With r2SCAN on HSE06 geometries, we obtain for the (Ca_Al–Vac_O) defect complex in α-alumina (charge 0, spin 1/2, about C1 symmetry, nucleus: O with 4 Al at 1.87 to 2.04 Å, 1.95 Å from the atom with the most spin) a ¹⁷O NQCC of 1.40 MHz and a site spin magnetisation (Voronoi-cell integration) of 0.032 electrons.
Calculations on the (C_O–W_Hf) defect complex in baddeleyite-type hafnium oxide (charge -1, spin 1/2, on the O site with 4 Hf at a mean 2.20 Å, about C1 symmetry, nucleus: O with 3 Hf at 2.06 to 2.10 Å and 1 W at 2.71 Å, 2.71 Å from the atom with the most spin) with r2SCAN on HSE06 geometries yield a ¹⁷O NQCC of 1.52 MHz and a site spin magnetisation (Voronoi-cell integration) of 0.029 electrons.
Calculations on Ta on Hf's site next to interstitial O in HfZrO4 (space group Pc) (polar orthorhombic phase, Hf and Zr in alternate (001) planes, charge -2, spin 1/2, about C1 symmetry, nucleus: O with 2 Zr at 2.07 to 2.17 Å, 1 Hf at 2.08 Å and 1 Ta at 2.65 Å, 2.65 Å from the atom with the most spin) with r2SCAN on HSE06 geometries yield a ¹⁷O NQCC of -1.33 MHz and a site spin magnetisation (Voronoi-cell integration) of 0.008 electrons.